Simulation summary

With DFT-PBEsol, we obtain for a (101) film of As2BaCu2 (approximately 8 Å thick, indexed in the ordered unit cell, with Bi on the outermost As sites) a density of states N(E) averaged over approximately E_F ± 0.2 eV of 0.519 states/eV per atom. Calculations on In in I4/mmm with DFT-PBE yield a density of states N(E) averaged over approximately E_F ± 0.2 eV of 0.469 states/eV per atom and a mean carrier speed at the Fermi energy of 14.42 10⁵ m/s. Calculations on a (110)-oriented surface of MgNi2Sn in Fm-3m (10.8-Å-thick slab) with PBE+rVV10L yield a density of states N(E) averaged over approximately E_F ± 0.2 eV of 0.553 states/eV per atom. With PBE+D3(BJ), we obtain for a sheet of Pt3Te2 in I4/mmm (3 layers) (remark: doubtful) a density of states N(E) averaged over approximately E_F ± 0.2 eV of 0.429 states/eV per atom. With DFT (LDA), we obtain for a (110) film of SSc (ca. 9 Å thick) a density of states N(E) averaged over approximately E_F ± 0.2 eV of 0.687 states/eV per atom. With DFT (LDA), we obtain for a sheet of ReSTe in P6_3mc (4-layer-thick film) a density of states N(E) averaged over approximately E_F ± 0.2 eV of 0.790 states/eV per atom. With DFT-PBE, we obtain for Sb2InP3 in P-6m2 a density of states N(E) averaged over approximately E_F ± 0.2 eV of 0.369 states/eV per atom. Calculations on a (11-20)-oriented surface of AlO3Ti in R3c (7.4-Å-thick slab) with DFT (LDA) yield a density of states N(E) averaged over approximately E_F ± 0.2 eV of 0.432 states/eV per atom, a spin polarization near the Fermi level of 90.29 % and a largest on-site spin moment of 0.718 μ_B.